{"formula": "PtSeTe", "sg": "P3m1", "case": "(11-20) surface, 9.8 Å film", "xc": "PET-OMat-S (machine-learned potential)", "surface energy [J/m2]": 0.8}
{"formula": "tetragonal SiS2", "sg": "I-42d", "case": "(110) surface, 7.8 Å film", "xc": "PET-MAD-S 1.6 (machine-learned potential)", "surface energy [J/m2]": 0.7}
{"formula": "Nb₂AlC MAX phase", "case": "(10-10) facet, t_film = 5.4 Å", "xc": "MACE-MPA-0 (machine-learned potential)", "surface energy [J/m2]": 2.5}
{"formula": "sinoite (disilicon dinitride oxide)", "case": "(010) facet, t_film = 11.1 Å", "xc": "DFT (PBEsol)", "remark": "doubtful: it includes the strain energy of another functional's geometry", "surface energy [J/m2]": 2.2}
{"formula": "MgHgTe₂", "sg": "#160", "case": "(11-20) facet, t_film = 6.9 Å", "xc": "DFT (r2SCAN)", "surface energy [J/m2]": 0.3}
{"formula": "Zr₂PdZn", "sg": "#123", "case": "(110) facet, t_film = 4.8 Å", "xc": "DFT (PBE)", "remark": "doubtful: it includes the strain energy of another functional's geometry", "surface energy [J/m2]": 1.6}
{"formula": "AgHF₂ (silver bifluoride)", "sg": "#166", "case": "(11-20) facet, t_film = 5.6 Å", "xc": "DFT (PBEsol)", "surface energy [J/m2]": 0.2}
{"formula": "MgZnSe₂", "sg": "#166", "case": "(10-10) facet, t_film = 6.6 Å", "xc": "MACE-MPA-0 (machine-learned potential)", "surface energy [J/m2]": 0.3}
{"formula": "V₂FePd", "sg": "#123", "case": "(110) facet, t_film = 5.7 Å", "xc": "PET-OMat-S (machine-learned potential)", "surface energy [J/m2]": 2.3}
{"formula": "Li₂SnF₆ (lithium hexafluorostannate)", "sg": "#162", "case": "(10-10) facet, t_film = 8.7 Å", "xc": "DFT (r2SCAN)", "surface energy [J/m2]": 0.4}
{"formula": "NbPdSi", "sg": "Pnma", "case": "(001) surface, 3.7 Å film", "xc": "PET-OMAD-S (machine-learned potential)", "surface energy [J/m2]": 2.2}
{"formula": "RhPt", "sg": "#123", "case": "(101) facet, t_film = 15.8 Å", "xc": "DFT-LDA", "remark": "doubtful: it includes the strain energy of another functional's geometry", "surface energy [J/m2]": 2.3}
{"formula": "TaW₆", "sg": "#69", "case": "(010) facet, t_film = 9.0 Å", "xc": "DFT (PBEsol)", "surface energy [J/m2]": 3.5}
{"formula": "Cu₃Sn", "sg": "#194", "case": "(0001) facet, t_film = 8.4 Å", "xc": "r2SCAN+SOC", "remark": "doubtful: it includes the strain energy of another functional's geometry", "surface energy [J/m2]": 1.0}
{"formula": "B2 NiAl", "sg": "Pm-3m", "case": "(110) surface, 12.1 Å film", "xc": "EAM (force field)", "surface energy [J/m2]": 1.1}
{"formula": "zinc-blende boron phosphide", "case": "(110) facet, t_film = 9.6 Å", "xc": "PBE+D3(BJ)", "remark": "doubtful: it includes the strain energy of another functional's geometry", "surface energy [J/m2]": 2.5}
{"formula": "NaAgO", "sg": "#139", "case": "(110) facet, t_film = 13.2 Å", "xc": "DFT (PBEsol)", "surface energy [J/m2]": 0.3}
{"formula": "TaW₂Si₆", "sg": "#12", "case": "(100) facet, t_film = 15.8 Å", "xc": "PET-OMat-S (machine-learned potential)", "surface energy [J/m2]": 2.1}
{"formula": "CuPt-ordered Ga₂PAs", "case": "(11-20) facet, t_film = 4.0 Å", "xc": "DFT (PBE)", "surface energy [J/m2]": 0.5}
{"formula": "rock-salt lithium bromide", "case": "(001) facet, t_film = 16.5 Å", "xc": "DFT (r2SCAN)", "surface energy [J/m2]": 0.2}
{"formula": "MnFe₂Co₂", "sg": "#12", "case": "(001) facet, t_film = 4.4 Å", "xc": "MEAM (force field)", "surface energy [J/m2]": 2.2}
{"formula": "rock-salt hafnium carbide", "sg": "#225", "case": "(001) facet, t_film = 7.0 Å", "xc": "DFT (PBEsol)", "surface energy [J/m2]": 2.0, "measured": "HfC (phase not stated): mean surface energy 2.13 J/m² (1723 K, multiphase equilibrium)"}
{"formula": "fluorite-type cobalt disilicide", "case": "(110) facet, t_film = 5.6 Å", "xc": "PW91", "remark": "doubtful: it includes the strain energy of another functional's geometry", "surface energy [J/m2]": 1.6}
{"formula": "MoGeSi", "sg": "#11", "case": "(010) facet, t_film = 3.4 Å", "xc": "DFT (PBE)", "surface energy [J/m2]": 1.8}
{"formula": "ScAgGe", "sg": "#189", "case": "(10-10) facet, t_film = 3.9 Å", "xc": "PET-MAD-S 1.6 (machine-learned potential)", "surface energy [J/m2]": 1.4}
{"formula": "MnTe (manganese telluride)", "sg": "#194", "case": "(11-20) facet, t_film = 8.1 Å", "xc": "DFT-LDA", "remark": "doubtful", "surface energy [J/m2]": 1.0}
{"formula": "Tl₃Cl₂I", "sg": "#187", "case": "(11-20) facet, t_film = 4.6 Å", "xc": "DFT-LDA", "remark": "doubtful: it includes the strain energy of another functional's geometry", "surface energy [J/m2]": 0.2}
{"formula": "AuCuSn2", "sg": "Imm2", "case": "(010) surface, 15.7 Å film", "xc": "BLYP", "remark": "doubtful: it includes the strain energy of another functional's geometry", "surface energy [J/m2]": 0.4}
{"formula": "NaInF4", "sg": "R-3m", "case": "(11-20) surface, 3.9 Å film", "xc": "DFT-LDA", "remark": "doubtful: it includes the strain energy of another functional's geometry", "surface energy [J/m2]": 0.3}
{"formula": "TiVC₂", "sg": "#166", "case": "(10-10) facet, t_film = 5.2 Å", "xc": "DFT-LDA", "remark": "doubtful: it includes the strain energy of another functional's geometry", "surface energy [J/m2]": 4.3}
{"formula": "CoNiSi₂", "sg": "#31", "case": "(100) facet, t_film = 6.3 Å", "xc": "DFT (PBE)", "surface energy [J/m2]": 2.0}
{"formula": "RuIn3", "sg": "P42/mnm", "case": "(001) surface, 3.6 Å film", "xc": "DFT (r2SCAN)", "surface energy [J/m2]": 1.3}